Compound & System & Functional & Remark & Nuclear quadrupole coupling constant C_Q of ¹⁷O [MHz] \\
\hline
amorphous Ga-Zn oxide (Ga:Zn = 1:1) & O atom (bonded to 1 Ga and 2 Zn; 3.57 Å from the defect) at interstitial H (charge +1; as a hydroxyl; nearest metals Zn at 2.4 Å, Ga at 2.4 Å, Zn at 2.4 Å, Ga at 2.6 Å and Zn at 3.0 Å) & HSE06 on r2SCAN geometries & such values missed their lab check; a learned potential made the glass & 5.41 \\